{"formula": "orthorhombic perovskite rubidium niobate", "case": "neutral vacant Nb site, relative to the pure elements, supercell of 30 atoms", "xc": "DFT-PBEsol", "formation energy E_f [eV]": 12.7}
{"formula": "ordered Ge1.5Si1.5N4", "sg": "P-6", "case": "neutral native Ge interstitial, relative to the pure elements, supercell of 28 atoms", "xc": "DFT (LDA)", "remark": "doubtful: it includes the strain energy of another functional's geometry", "formation energy E_f [eV]": 4.8}
{"formula": "HfTiPb2O6", "sg": "Pmm2", "case": "neutral vacant O site (site 4 of 5), relative to the pure elements, supercell of 30 atoms", "xc": "SCAN", "remark": "doubtful: it includes the strain energy of another functional's geometry", "formation energy E_f [eV]": 5.2}
{"formula": "In2LaN3", "sg": "P-3m1", "case": "neutral native N interstitial, relative to the pure elements, supercell of 24 atoms", "xc": "PET-OMat-S (machine-learned potential)", "formation energy E_f [eV]": 2.2}
{"formula": "alpha-potassium acid fluoride", "case": "neutral native H interstitial, relative to the pure elements, supercell of 32 atoms", "xc": "DFT-PBEsol", "remark": "doubtful: the cell's symmetry or starting geometry may have kept it from a lower structure", "formation energy E_f [eV]": 4.1}
{"formula": "Ga16Ni7Ti6", "sg": "Fm-3m", "case": "neutral native Ni interstitial, relative to the pure elements, supercell of 29 atoms", "xc": "DFT-PBEsol", "formation energy E_f [eV]": -0.9}
{"formula": "InGaAsSb", "sg": "R3m", "case": "neutral native Ga interstitial, relative to the pure elements, supercell of 28 atoms", "xc": "DFT-PBE", "remark": "doubtful", "formation energy E_f [eV]": 1.3}
{"formula": "Zr2Sn2S3Se5", "sg": "P1", "case": "neutral Sn vacancy (next to 1 S and 5 Se), 24-atom cell, from the pure elements", "xc": "PBE+D3(BJ)", "formation energy E_f [eV]": 3.7}
{"formula": "Si4C3Ge", "sg": "P-43m", "case": "neutral vacant C site, relative to the pure elements, supercell of 64 atoms", "xc": "DFT-PBE", "formation energy E_f [eV]": -0.4}
{"formula": "ordered Zr0.25Ti0.75O2", "sg": "Cm", "case": "neutral vacant Ti site (site 3 of 3), relative to the pure elements, supercell of 36 atoms", "xc": "PW91", "remark": "doubtful: it includes the strain energy of another functional's geometry", "formation energy E_f [eV]": 15.4}
{"formula": "Ti5Ge3", "sg": "P63/mcm", "case": "neutral interstitial N, 32-atom cell, Ge-rich growth conditions", "xc": "DFT-PBEsol", "formation energy E_f [eV]": -4.1}
{"formula": "magnesium tin nitride", "sg": "R3m", "case": "neutral vacant N site (next to 1 Mg and 3 Sn), relative to the pure elements, supercell of 28 atoms", "xc": "DFT-PBE", "remark": "doubtful: it includes the strain energy of another functional's geometry", "formation energy E_f [eV]": 1.4}